Relaxed structures from a DFT study of these cases:
- a layer of atomic N on the Si-terminated MnP-type RhSi(011) surface; axes b < a < c, 5.1 N atoms/nm²
- subsurface interstitial N under the Si-terminated MnP-type RhSi(011) surface; axes b < a < c
- inward diffusion of N at the Si-terminated MnP-type RhSi(011) surface; axes b < a < c
- outward diffusion of N at the Si-terminated MnP-type RhSi(011) surface; axes b < a < c
- the transition state for diffusion of N into the Si-terminated MnP-type RhSi(011) surface; axes b < a < c

They can include metastable forms, forms that only their symmetry keeps from distorting, and reference structures, such as a clean host or a free molecule. Many lattices were held, and may come from another functional. Learned potentials proposed many of the starting structures, and made any amorphous part.

A slab (4 N, 32 Rh and 32 Si atoms), relaxed in rev-vdW-DF2 with the first 20 atoms held:
68
Lattice="9.0261 0 0 -2.1576 8.7645 0 0 0 23.6" pbc="T T F"
Si 0.008 1.305 5.5
Si 6.682 4.062 5.5
Si 3.442 5.688 5.5
Si 1.09 8.444 5.5
Rh -0.078 3.615 6.226
Rh 4.418 3.594 6.226
Rh -1.174 7.976 6.226
Rh 3.356 7.998 6.226
Rh 2.271 1.739 6.491
Rh 6.801 1.761 6.491
Rh 1.209 6.143 6.491
Rh 5.705 6.121 6.491
Si 4.537 1.292 7.217
Si 2.185 4.05 7.217
Si -1.054 5.675 7.217
Si 5.619 8.432 7.217
Si 1.077 0.468 8.293
Si 7.751 3.225 8.293
Si 4.511 4.85 8.293
Si 2.159 7.607 8.293
Rh 4.456 7.148 9.028
Rh 5.498 2.736 9.057
Rh 1.016 2.772 9.057
Rh -0.089 7.112 9.063
Rh 3.35 0.869 9.283
Rh 7.9 0.924 9.265
Rh 2.301 5.299 9.301
Rh 6.788 5.262 9.284
Si 5.645 0.445 9.973
Si 3.259 3.19 9.997
Si 0.033 4.842 10.029
Si 6.695 7.576 9.996
Si -0.222 2.409 11.098
Si 5.596 4.036 11.091
Si 3.22 6.766 11.074
Si -0.024 8.397 11.117
Rh 6.537 1.92 11.774
Rh 2.041 1.98 11.798
Rh 5.486 6.344 11.802
Rh 4.385 0.026 11.95
Rh 0.951 6.283 11.873
Rh 8.937 0.115 12.012
Rh 3.375 4.495 12.043
Rh 7.817 4.446 12.088
Si 4.324 2.303 12.672
Si 4.521 8.395 12.746
Si 1.089 4.016 12.795
Si -1.286 6.78 12.812
Si 0.84 1.507 13.994
Si 6.747 3.205 13.993
Si 4.32 5.924 13.95
Si 0.98 7.367 14.114
Rh 3.094 1.003 14.299
Rh 7.554 1.057 14.438
Rh 4.464 3.604 14.546
Rh 6.598 5.522 14.483
Rh 2.076 5.305 14.592
Rh 3.264 7.929 14.625
Rh 0.05 3.571 14.802
Rh -1.197 7.956 14.839
N 1.752 3.87 15.919
Si 2.868 2.519 15.984
Si 5.704 1.258 16.085
Si 5.107 8.066 16.087
N 6.384 6.906 16.18
N 4.584 2.55 16.413
Si -1.13 6.108 16.502
N 6.441 0.243 17.257

A slab (4 N, 32 Rh and 32 Si atoms), relaxed in rev-vdW-DF2 with the first 20 atoms held:
68
Lattice="9.0261 0 0 -2.1576 8.7645 0 0 0 23.6" pbc="T T F"
Si 0.008 1.305 5.5
Si 6.682 4.062 5.5
Si 3.442 5.688 5.5
Si 1.09 8.444 5.5
Rh -0.078 3.615 6.226
Rh 4.418 3.594 6.226
Rh -1.174 7.976 6.226
Rh 3.356 7.998 6.226
Rh 2.271 1.739 6.491
Rh 6.801 1.761 6.491
Rh 1.209 6.143 6.491
Rh 5.705 6.121 6.491
Si 4.537 1.292 7.217
Si 2.185 4.05 7.217
Si -1.054 5.675 7.217
Si 5.619 8.432 7.217
Si 1.077 0.468 8.293
Si 7.751 3.225 8.293
Si 4.511 4.85 8.293
Si 2.159 7.607 8.293
Rh 5.494 2.745 9.057
Rh 1.029 2.76 9.057
Rh -0.098 7.127 9.057
Rh 4.463 7.142 9.057
Rh 3.355 0.881 9.286
Rh 7.901 0.915 9.289
Rh 2.309 5.297 9.289
Rh 6.79 5.264 9.286
Si 5.635 0.439 9.991
Si 3.261 3.199 10.008
Si 0.043 4.821 9.991
Si 6.695 7.582 10.008
Si -0.207 2.392 11.087
Si 5.604 4.044 11.103
Si 3.227 6.774 11.087
Si 0.012 8.426 11.103
Rh 6.549 1.902 11.785
Rh 2.043 1.988 11.812
Rh 0.957 6.284 11.785
Rh 5.477 6.371 11.812
Rh 4.438 0.012 12.025
Rh 7.873 4.394 12.025
Rh 8.958 0.128 12.072
Rh 3.366 4.51 12.072
Si 4.334 2.333 12.678
Si -1.258 6.715 12.678
Si 1.105 4.068 12.888
Si 4.539 8.45 12.888
Si 0.812 1.573 14.015
Si 6.691 3.04 13.971
Si 4.246 5.955 14.015
Si 1.099 7.422 13.971
Rh 3.139 1.041 14.295
Rh 6.573 5.423 14.295
Rh 4.385 3.655 14.586
Rh -1.207 8.037 14.586
Rh 7.532 0.928 14.824
Rh -0.143 3.599 14.842
Rh 1.941 5.31 14.824
Rh 3.291 7.981 14.842
Si 5.187 1.543 15.596
Si -0.405 5.925 15.596
Si 2.756 2.571 16.007
Si 6.19 6.953 16.007
N 1.495 3.735 16.122
N 4.929 8.117 16.122
N 4.395 2.71 16.627
N -1.197 7.092 16.627

A slab (4 N, 32 Rh and 32 Si atoms), relaxed in rev-vdW-DF2 with the first 20 atoms held:
68
Lattice="9.0261 0 0 -2.1576 8.7645 0 0 0 23.6" pbc="T T F"
Si 0.008 1.305 5.5
Si 6.682 4.062 5.5
Si 3.442 5.688 5.5
Si 1.09 8.444 5.5
Rh -0.078 3.615 6.226
Rh 4.418 3.594 6.226
Rh -1.174 7.976 6.226
Rh 3.356 7.998 6.226
Rh 2.271 1.739 6.491
Rh 6.801 1.761 6.491
Rh 1.209 6.143 6.491
Rh 5.705 6.121 6.491
Si 4.537 1.292 7.217
Si 2.185 4.05 7.217
Si -1.054 5.675 7.217
Si 5.619 8.432 7.217
Si 1.077 0.468 8.293
Si 7.751 3.225 8.293
Si 4.511 4.85 8.293
Si 2.159 7.607 8.293
Rh 4.452 7.148 9.028
Rh 5.503 2.733 9.064
Rh 1.017 2.768 9.061
Rh -0.09 7.116 9.058
Rh 3.349 0.869 9.283
Rh 7.9 0.922 9.275
Rh 2.301 5.294 9.305
Rh 6.79 5.262 9.286
Si 5.642 0.445 9.975
Si 3.261 3.185 9.998
Si 0.032 4.843 10.028
Si 6.698 7.578 10.001
Si -0.216 2.406 11.093
Si 5.594 4.029 11.088
Si 3.218 6.76 11.072
Si -0.027 8.392 11.115
Rh 6.546 1.923 11.802
Rh 2.052 1.966 11.817
Rh 5.493 6.34 11.794
Rh 4.387 0.031 11.948
Rh 0.953 6.282 11.873
Rh 8.936 0.123 12.038
Rh 3.378 4.483 12.05
Rh 7.816 4.448 12.091
Si 4.325 2.299 12.71
Si 4.528 8.384 12.714
Si 1.097 4.012 12.78
Si -1.294 6.766 12.807
Si 4.289 5.904 13.935
Si 0.823 1.498 14.003
Si 6.701 3.243 13.955
Si 0.921 7.354 14.116
Rh 3.137 1.001 14.357
Rh 7.505 1.08 14.435
Rh 6.567 5.547 14.499
Rh 3.196 7.912 14.548
Rh 4.444 3.599 14.607
Rh 2.031 5.305 14.606
Rh -0.011 3.573 14.742
Rh -1.22 7.96 14.815
Si 5.273 1.345 15.888
N 1.618 3.88 15.92
Si 2.756 2.573 16.007
Si 4.978 8.063 15.979
N 6.303 6.996 16.176
N 4.395 2.664 16.628
Si -1.241 6.171 16.553
N 6.775 0.865 16.654

A slab (4 N, 32 Rh and 32 Si atoms), relaxed in rev-vdW-DF2 with the first 20 atoms held:
68
Lattice="9.0261 0 0 -2.1576 8.7645 0 0 0 23.6" pbc="T T F"
Si 0.008 1.305 5.5
Si 6.682 4.062 5.5
Si 3.442 5.688 5.5
Si 1.09 8.444 5.5
Rh -0.078 3.615 6.226
Rh 4.418 3.594 6.226
Rh -1.174 7.976 6.226
Rh 3.356 7.998 6.226
Rh 2.271 1.739 6.491
Rh 6.801 1.761 6.491
Rh 1.209 6.143 6.491
Rh 5.705 6.121 6.491
Si 4.537 1.292 7.217
Si 2.185 4.05 7.217
Si -1.054 5.675 7.217
Si 5.619 8.432 7.217
Si 1.077 0.468 8.293
Si 7.751 3.225 8.293
Si 4.511 4.85 8.293
Si 2.159 7.607 8.293
Rh 5.492 2.745 9.049
Rh 1.025 2.764 9.043
Rh 4.457 7.151 9.05
Rh -0.088 7.118 9.077
Rh 3.355 0.878 9.277
Rh 7.895 0.924 9.279
Rh 2.31 5.302 9.284
Rh 6.793 5.26 9.291
Si 5.63 0.446 9.997
Si 3.248 3.188 10.01
Si 0.054 4.815 9.995
Si 6.694 7.589 9.988
Si -0.175 2.379 11.109
Si 5.587 4.055 11.089
Si 3.209 6.795 11.084
Si 0.022 8.426 11.111
Rh 6.551 1.91 11.768
Rh 2.079 1.982 11.806
Rh 0.963 6.277 11.811
Rh 5.456 6.388 11.773
Rh 8.961 0.121 11.988
Rh 7.876 4.387 12.021
Rh 3.357 4.521 12.035
Rh 4.42 0.036 12.057
Si -1.266 6.717 12.608
Si 4.318 2.358 12.662
Si 1.097 3.953 12.904
Si 4.578 8.506 12.88
Si 6.634 3.094 13.907
Si 4.226 6.021 13.933
Si 1.058 7.583 13.937
Rh 6.534 5.485 14.233
Rh 3.148 1.155 14.377
Rh -1.248 8.059 14.521
Rh 4.359 3.723 14.551
Rh 1.921 5.43 14.618
Rh -0.304 3.684 14.825
Rh 3.304 8.032 14.8
Rh 7.494 1.012 14.879
Si 0.837 1.568 14.958
Si -0.339 5.972 15.546
Si 5.17 1.623 15.574
Si 2.437 3.53 15.996
Si 6.2 6.983 15.956
N 4.914 8.119 16.087
N 3.85 2.502 16.301
N 0.944 2.719 16.255
N -1.194 7.077 16.597

A slab (4 N, 32 Rh and 32 Si atoms), relaxed in rev-vdW-DF2 with the first 20 atoms held:
68
Lattice="9.0261 0 0 -2.1576 8.7645 0 0 0 23.6" pbc="T T F"
Si 0.008 1.305 5.5
Si 6.682 4.062 5.5
Si 3.442 5.688 5.5
Si 1.09 8.444 5.5
Rh -0.078 3.615 6.226
Rh 4.418 3.594 6.226
Rh -1.174 7.976 6.226
Rh 3.356 7.998 6.226
Rh 2.271 1.739 6.491
Rh 6.801 1.761 6.491
Rh 1.209 6.143 6.491
Rh 5.705 6.121 6.491
Si 4.537 1.292 7.217
Si 2.185 4.05 7.217
Si -1.054 5.675 7.217
Si 5.619 8.432 7.217
Si 1.077 0.468 8.293
Si 7.751 3.225 8.293
Si 4.511 4.85 8.293
Si 2.159 7.607 8.293
Rh 5.499 2.731 9.037
Rh 1.023 2.762 9.055
Rh -0.093 7.121 9.055
Rh 4.455 7.145 9.061
Rh 3.358 0.87 9.296
Rh 7.894 0.915 9.306
Rh 2.301 5.305 9.298
Rh 6.788 5.257 9.276
Si 5.625 0.449 10.026
Si 3.266 3.185 9.99
Si 0.041 4.842 10.013
Si 6.703 7.571 9.981
Si -0.223 2.394 11.08
Si 5.609 4.01 11.083
Si 3.212 6.78 11.096
Si -0.004 8.393 11.092
Rh 2.03 1.955 11.807
Rh 5.5 6.346 11.777
Rh 6.561 1.896 11.865
Rh 0.948 6.307 11.901
Rh 8.937 0.116 12.031
Rh 7.869 4.413 12.035
Rh 3.354 4.491 12.011
Rh 4.395 0.018 12.068
Si 4.324 2.353 12.678
Si -1.281 6.725 12.745
Si 1.088 3.998 12.815
Si 4.545 8.421 12.833
Si 4.33 5.953 13.894
Si 0.705 1.582 13.957
Si 6.68 3.093 14.006
Si 0.913 7.613 14.075
Rh 3.086 1.19 14.357
Rh 6.573 5.43 14.367
Rh 2.136 5.322 14.505
Rh 4.375 3.644 14.618
Rh -1.404 8.105 14.607
Rh 3.255 7.978 14.718
Rh 7.438 0.983 14.773
Rh -0.105 3.639 14.861
N 1.036 6.603 15.543
Si 2.138 3.197 15.595
Si 5.108 1.587 15.696
Si -0.566 5.976 15.861
Si 6.031 6.998 16.033
N 4.782 8.15 16.083
N 3.544 2.321 16.211
N -1.438 7.174 16.765

A slab (4 N, 32 Rh and 32 Si atoms), relaxed in rev-vdW-DF2 with the first 20 atoms held:
68
Lattice="9.0261 0 0 -2.1576 8.7645 0 0 0 23.6" pbc="T T F"
Si 0.008 1.305 5.5
Si 6.682 4.062 5.5
Si 3.442 5.688 5.5
Si 1.09 8.444 5.5
Rh -0.078 3.615 6.226
Rh 4.418 3.594 6.226
Rh -1.174 7.976 6.226
Rh 3.356 7.998 6.226
Rh 2.271 1.739 6.491
Rh 6.801 1.761 6.491
Rh 1.209 6.143 6.491
Rh 5.705 6.121 6.491
Si 4.537 1.292 7.217
Si 2.185 4.05 7.217
Si -1.054 5.675 7.217
Si 5.619 8.432 7.217
Si 1.077 0.468 8.293
Si 7.751 3.225 8.293
Si 4.511 4.85 8.293
Si 2.159 7.607 8.293
Rh 1.031 2.76 9.05
Rh 5.493 2.741 9.053
Rh -0.093 7.123 9.052
Rh 4.456 7.145 9.073
Rh 3.353 0.887 9.286
Rh 7.899 0.913 9.298
Rh 2.306 5.305 9.271
Rh 6.784 5.256 9.283
Si 5.625 0.444 10.011
Si 3.266 3.207 10.022
Si 0.052 4.822 9.968
Si 6.697 7.571 10
Si -0.195 2.379 11.086
Si 5.583 4.011 11.112
Si 3.235 6.769 11.108
Si 0.024 8.417 11.089
Rh 6.563 1.893 11.815
Rh 2.062 1.958 11.839
Rh 0.97 6.294 11.778
Rh 5.484 6.345 11.834
Rh 7.86 4.407 11.973
Rh 4.429 0.041 12.067
Rh 8.969 0.098 12.058
Rh 3.361 4.48 12.078
Si -1.241 6.702 12.672
Si 4.339 2.364 12.778
Si 1.087 4.046 12.812
Si 4.544 8.414 12.857
Si 6.769 3.046 13.945
Si 0.836 1.499 13.958
Si 4.315 5.912 14.026
Si 1.138 7.514 13.956
Rh 6.628 5.386 14.315
Rh 3.222 1.104 14.514
Rh 2.022 5.39 14.648
Rh -1.156 8.001 14.589
Rh 7.616 0.911 14.764
Rh -0.078 3.56 14.813
Rh 4.475 3.606 14.779
Rh 3.384 7.981 14.863
Si 2.212 3.118 15.336
Si 5.361 1.556 15.465
Si -0.241 5.866 15.546
N 5.128 8.082 16.004
Si 6.32 6.848 16.066
N -1.036 7.042 16.585
N 1.104 1.641 18.166
N 0.344 0.917 18.537

A slab (4 N, 32 Rh and 32 Si atoms), relaxed in rev-vdW-DF2 with the first 20 atoms held:
68
Lattice="9.0261 0 0 -2.1576 8.7645 0 0 0 23.6" pbc="T T F"
Si 0.008 1.305 5.5
Si 6.682 4.062 5.5
Si 3.442 5.688 5.5
Si 1.09 8.444 5.5
Rh -0.078 3.615 6.226
Rh 4.418 3.594 6.226
Rh -1.174 7.976 6.226
Rh 3.356 7.998 6.226
Rh 2.271 1.739 6.491
Rh 6.801 1.761 6.491
Rh 1.209 6.143 6.491
Rh 5.705 6.121 6.491
Si 4.537 1.292 7.217
Si 2.185 4.05 7.217
Si -1.054 5.675 7.217
Si 5.619 8.432 7.217
Si 1.077 0.468 8.293
Si 7.751 3.225 8.293
Si 4.511 4.85 8.293
Si 2.159 7.607 8.293
Rh 1.039 2.763 9.029
Rh 5.492 2.749 9.061
Rh -0.095 7.126 9.071
Rh 4.456 7.151 9.062
Rh 3.357 0.885 9.283
Rh 7.902 0.92 9.286
Rh 2.313 5.309 9.266
Rh 6.785 5.259 9.296
Si 5.63 0.445 9.989
Si 3.255 3.207 10.046
Si 0.07 4.813 9.954
Si 6.678 7.576 10.019
Si -0.147 2.347 11.093
Si 5.575 4.045 11.115
Si 3.214 6.783 11.086
Si 0.018 8.44 11.105
Rh 6.569 1.895 11.762
Rh 2.105 1.987 11.824
Rh 0.962 6.296 11.767
Rh 7.899 4.373 11.935
Rh 5.431 6.37 11.867
Rh 4.412 0.07 12.04
Rh 8.968 0.094 12.029
Rh 3.367 4.507 12.11
Si -1.242 6.698 12.609
Si 4.348 2.41 12.78
Si 1.077 3.938 12.856
Si 4.528 8.446 12.858
Si 6.77 2.989 13.848
Si 0.989 7.628 13.901
Si 4.118 6.038 14.041
Rh 6.702 5.318 14.177
Rh 3.106 1.194 14.404
Rh 1.832 5.473 14.523
Rh -1.298 7.978 14.586
Rh 7.543 0.912 14.797
Rh 3.202 8.105 14.808
Rh -0.234 3.618 14.865
Rh 4.581 3.649 14.903
Si 0.831 1.448 15.161
Si 5.185 1.55 15.532
N 5.112 5.643 15.484
Si 2.362 3.442 15.589
Si -0.425 5.908 15.592
Si 6.032 6.994 16.079
N 4.897 8.292 16.14
N 1.014 2.699 16.362
N -1.362 6.927 16.66

A slab (4 N, 32 Rh and 32 Si atoms), relaxed in rev-vdW-DF2 with the first 20 atoms held:
68
Lattice="9.0261 0 0 -2.1576 8.7645 0 0 0 23.6" pbc="T T F"
Si 0.008 1.305 5.5
Si 6.682 4.062 5.5
Si 3.442 5.688 5.5
Si 1.09 8.444 5.5
Rh -0.078 3.615 6.226
Rh 4.418 3.594 6.226
Rh -1.174 7.976 6.226
Rh 3.356 7.998 6.226
Rh 2.271 1.739 6.491
Rh 6.801 1.761 6.491
Rh 1.209 6.143 6.491
Rh 5.705 6.121 6.491
Si 4.537 1.292 7.217
Si 2.185 4.05 7.217
Si -1.054 5.675 7.217
Si 5.619 8.432 7.217
Si 1.077 0.468 8.293
Si 7.751 3.225 8.293
Si 4.511 4.85 8.293
Si 2.159 7.607 8.293
Rh 5.501 2.731 9.051
Rh 1.023 2.763 9.051
Rh -0.083 7.115 9.068
Rh 4.453 7.155 9.056
Rh 3.346 0.886 9.294
Rh 7.895 0.916 9.298
Rh 2.312 5.305 9.266
Rh 6.785 5.255 9.29
Si 5.618 0.45 10.015
Si 3.261 3.191 10.012
Si 0.054 4.824 9.967
Si 6.7 7.574 9.999
Si -0.216 2.367 11.084
Si 5.562 4.016 11.1
Si 3.225 6.785 11.095
Si -0.002 8.425 11.094
Rh 6.537 1.92 11.836
Rh 0.952 6.307 11.768
Rh 5.488 6.351 11.814
Rh 2.042 1.96 11.877
Rh 8.95 0.102 12.037
Rh 7.846 4.417 11.975
Rh 3.36 4.486 12.015
Rh 4.399 0.064 12.075
Si 1.076 4.005 12.739
Si -1.257 6.712 12.716
Si 4.291 2.4 12.84
Si 4.54 8.416 12.792
Si 6.675 3.129 13.939
Si 4.363 5.94 13.968
Si 1.107 7.57 13.951
Si 0.836 1.487 14.054
Rh 2.084 5.479 14.331
Rh 6.653 5.432 14.39
Rh 3.186 1.127 14.546
Rh 7.557 0.988 14.638
Rh -1.077 7.944 14.637
Rh -0.133 3.618 14.73
Rh 3.338 8.054 14.762
Rh 4.418 3.652 14.87
Si 5.309 1.584 15.507
N 1.431 2.282 15.56
Si 2.197 3.783 15.95
Si -0.58 5.952 16.029
N 4.977 8.2 15.98
Si 6.191 7.001 16.082
N 0.822 4.948 16.185
N -1.593 6.671 17.212

A slab (4 N, 32 Rh and 32 Si atoms), relaxed in rev-vdW-DF2 with the first 20 atoms held:
68
Lattice="9.0261 0 0 -2.1576 8.7645 0 0 0 23.6" pbc="T T F"
Si 0.008 1.305 5.5
Si 6.682 4.062 5.5
Si 3.442 5.688 5.5
Si 1.09 8.444 5.5
Rh -0.078 3.615 6.226
Rh 4.418 3.594 6.226
Rh -1.174 7.976 6.226
Rh 3.356 7.998 6.226
Rh 2.271 1.739 6.491
Rh 6.801 1.761 6.491
Rh 1.209 6.143 6.491
Rh 5.705 6.121 6.491
Si 4.537 1.292 7.217
Si 2.185 4.05 7.217
Si -1.054 5.675 7.217
Si 5.619 8.432 7.217
Si 1.077 0.468 8.293
Si 7.751 3.225 8.293
Si 4.511 4.85 8.293
Si 2.159 7.607 8.293
Rh 1.016 2.775 9.04
Rh 5.504 2.736 9.077
Rh -0.094 7.123 9.056
Rh 4.45 7.157 9.053
Rh 3.353 0.882 9.269
Rh 7.899 0.925 9.285
Rh 6.791 5.248 9.286
Rh 2.312 5.312 9.255
Si 5.631 0.447 10.005
Si 3.252 3.199 10.005
Si 0.056 4.827 9.973
Si 6.673 7.559 9.999
Si -0.199 2.387 11.123
Si 5.573 4.041 11.112
Si 3.254 6.783 11.129
Si 0 8.446 11.086
Rh 0.973 6.296 11.734
Rh 6.552 1.902 11.828
Rh 2.075 1.995 11.762
Rh 5.506 6.365 11.81
Rh 8.94 0.132 11.936
Rh 4.398 0.073 12.049
Rh 7.844 4.434 12.006
Rh 3.353 4.518 11.973
Si -1.256 6.756 12.607
Si 4.272 2.399 12.697
Si 1.125 4.017 12.775
Si 4.528 8.361 12.847
Si 0.981 7.681 13.838
Si 6.646 3.265 13.85
Rh 6.571 5.589 14.341
Rh 3.007 1.277 14.445
Rh 7.438 1.159 14.527
Rh 1.897 5.558 14.502
Rh -1.208 8.1 14.483
Rh -0.193 3.684 14.688
Rh 4.401 3.7 14.68
Si 4.256 6.002 14.845
Rh 3.142 8.112 14.78
Si 5.225 1.602 15.303
Si 2.236 3.425 15.475
Si -0.352 5.95 15.511
Si 0.768 1.429 15.604
N 8.564 0.353 16.17
N 4.407 7.108 16.171
Si 6.085 7.431 16.161
N 0.901 2.925 16.443
N 7.275 6.23 16.513

A slab (4 N, 32 Rh and 32 Si atoms), relaxed in rev-vdW-DF2 with the first 20 atoms held:
68
Lattice="9.0261 0 0 -2.1576 8.7645 0 0 0 23.6" pbc="T T F"
Si 0.008 1.305 5.5
Si 6.682 4.062 5.5
Si 3.442 5.688 5.5
Si 1.09 8.444 5.5
Rh -0.078 3.615 6.226
Rh 4.418 3.594 6.226
Rh -1.174 7.976 6.226
Rh 3.356 7.998 6.226
Rh 2.271 1.739 6.491
Rh 6.801 1.761 6.491
Rh 1.209 6.143 6.491
Rh 5.705 6.121 6.491
Si 4.537 1.292 7.217
Si 2.185 4.05 7.217
Si -1.054 5.675 7.217
Si 5.619 8.432 7.217
Si 1.077 0.468 8.293
Si 7.751 3.225 8.293
Si 4.511 4.85 8.293
Si 2.159 7.607 8.293
Rh 4.442 7.162 9.022
Rh 5.497 2.73 9.065
Rh 1.016 2.765 9.06
Rh -0.083 7.125 9.071
Rh 3.355 0.879 9.28
Rh 7.894 0.927 9.293
Rh 6.799 5.248 9.281
Rh 2.296 5.314 9.256
Si 5.634 0.455 10.042
Si 3.243 3.187 10.008
Si 0.056 4.825 10.001
Si 6.704 7.577 9.966
Si -0.18 2.379 11.143
Si 5.594 3.991 11.099
Si 3.214 6.787 11.074
Si 0.047 8.442 11.114
Rh 5.47 6.293 11.611
Rh 6.557 1.918 11.848
Rh 2.08 1.975 11.811
Rh 0.986 6.301 11.807
Rh 8.927 0.108 11.949
Rh 3.334 4.493 11.94
Rh 7.907 4.412 12.043
Rh 4.496 0.035 12.128
Si -1.23 6.781 12.594
Si 4.293 2.42 12.751
Si 1.123 4.019 12.899
Si 4.594 8.415 13.077
N 4.875 6.711 13.517
Si 6.589 3.25 13.891
Si 1.01 7.692 13.957
Rh 6.498 5.623 14.216
Rh 3.037 1.28 14.43
Rh -1.305 8.138 14.539
Rh 7.394 1.196 14.682
Rh 1.816 5.548 14.659
Rh 4.361 3.744 14.762
Rh -0.376 3.826 14.868
Si 4.084 6.047 14.969
Si 0.649 1.562 15.088
Rh 3.052 8.258 15.117
Si 5.229 1.727 15.523
Si 2.226 3.403 15.55
Si -0.442 6.082 15.616
Si 6.185 7.227 16.033
N 0.812 2.789 16.318
N 4.492 7.158 16.287
N -1.291 7.061 16.782

A slab (4 N, 32 Rh and 32 Si atoms), relaxed in rev-vdW-DF2 with the first 20 atoms held:
68
Lattice="9.0261 0 0 -2.1576 8.7645 0 0 0 23.6" pbc="T T F"
Si 0.008 1.305 5.5
Si 6.682 4.062 5.5
Si 3.442 5.688 5.5
Si 1.09 8.444 5.5
Rh -0.078 3.615 6.226
Rh 4.418 3.594 6.226
Rh -1.174 7.976 6.226
Rh 3.356 7.998 6.226
Rh 2.271 1.739 6.491
Rh 6.801 1.761 6.491
Rh 1.209 6.143 6.491
Rh 5.705 6.121 6.491
Si 4.537 1.292 7.217
Si 2.185 4.05 7.217
Si -1.054 5.675 7.217
Si 5.619 8.432 7.217
Si 1.077 0.468 8.293
Si 7.751 3.225 8.293
Si 4.511 4.85 8.293
Si 2.159 7.607 8.293
Rh 1.018 2.762 9.039
Rh 5.502 2.747 9.073
Rh -0.091 7.113 9.059
Rh 4.453 7.143 9.063
Rh 3.364 0.879 9.285
Rh 7.885 0.922 9.294
Rh 2.294 5.303 9.287
Rh 6.793 5.255 9.285
Si 5.635 0.457 10.02
Si 3.27 3.201 9.996
Si 0.042 4.815 10.035
Si 6.692 7.567 9.972
Si -0.201 2.374 11.086
Si 5.624 4.026 11.12
Si 3.207 6.781 11.087
Si 0.043 8.38 11.087
Rh 2.062 1.91 11.683
Rh 0.972 6.293 11.846
Rh 5.462 6.353 11.78
Rh 6.585 1.913 11.898
Rh 8.963 0.084 11.951
Rh 3.322 4.495 12.037
Rh 4.453 0.047 12.061
Rh -1.061 4.362 12.116
Si -1.27 6.709 12.635
Si 4.357 2.44 12.738
Si 4.584 8.442 12.87
Si 1.136 4 13.113
N 1.473 2.313 13.604
Si 0.952 7.611 13.932
Si 6.676 3.145 14.01
Si 4.181 6 13.955
Rh 3.091 1.181 14.322
Rh 6.485 5.493 14.265
Rh -1.335 8.05 14.548
Rh 1.885 5.542 14.713
Rh 7.401 0.967 14.848
Rh 4.348 3.716 14.787
Rh 3.186 8.077 14.779
Si 0.656 1.559 15.003
Rh -0.38 3.832 15.138
Si 5.106 1.605 15.433
Si -0.41 6.061 15.67
Si 2.312 3.623 15.909
Si 6.091 6.979 15.981
N 4.806 8.125 16.045
N 0.996 2.643 16.331
N -1.334 7.143 16.671

A slab (4 N, 32 Rh and 32 Si atoms), relaxed in rev-vdW-DF2 with the first 20 atoms held:
68
Lattice="9.0261 0 0 -2.1576 8.7645 0 0 0 23.6" pbc="T T F"
Si 0.008 1.305 5.5
Si 6.682 4.062 5.5
Si 3.442 5.688 5.5
Si 1.09 8.444 5.5
Rh -0.078 3.615 6.226
Rh 4.418 3.594 6.226
Rh -1.174 7.976 6.226
Rh 3.356 7.998 6.226
Rh 2.271 1.739 6.491
Rh 6.801 1.761 6.491
Rh 1.209 6.143 6.491
Rh 5.705 6.121 6.491
Si 4.537 1.292 7.217
Si 2.185 4.05 7.217
Si -1.054 5.675 7.217
Si 5.619 8.432 7.217
Si 1.077 0.468 8.293
Si 7.751 3.225 8.293
Si 4.511 4.85 8.293
Si 2.159 7.607 8.293
Rh 4.439 7.152 9.043
Rh 1.012 2.769 9.055
Rh 5.485 2.75 9.062
Rh -0.078 7.115 9.072
Rh 6.796 5.248 9.225
Rh 3.376 0.876 9.28
Rh 7.888 0.931 9.269
Rh 2.279 5.305 9.289
Si 6.698 7.554 9.921
Si 3.254 3.197 9.999
Si 5.638 0.449 10.073
Si 0.017 4.825 10.062
Si -0.185 2.407 11.13
Si 5.59 4.02 11.1
Si 3.186 6.761 11.059
Si 0.089 8.41 11.113
Rh 5.493 6.287 11.616
Rh -0.031 0.131 11.844
Rh 6.525 1.933 11.816
Rh 2.119 1.981 11.759
Rh 0.941 6.304 11.888
Rh 3.302 4.52 12.034
Rh 7.896 4.376 12.143
Rh 4.479 0.006 12.163
Si -1.34 6.749 12.608
Si 4.293 2.396 12.78
Si 1.092 3.918 12.973
Si 7.284 0.299 13.383
N 3.781 7.92 13.488
Si 4.039 6.142 13.747
Si 6.588 3.113 14.023
Si 0.826 7.698 13.984
Rh 6.328 5.554 14.208
Rh 2.915 1.222 14.389
Rh -1.558 8.179 14.53
Rh 1.783 5.604 14.608
Rh 4.239 3.8 14.708
Rh -0.373 3.741 14.939
Rh 2.989 8.234 15.323
Si 0.707 1.598 15.38
Rh 7.345 1.123 15.493
Si -0.558 6.044 15.528
Si 4.878 1.766 15.581
Si 2.217 3.692 15.809
Si 5.99 6.979 15.997
N 4.7 8.071 16.364
N 0.934 2.854 16.555
N -1.402 7.108 16.618
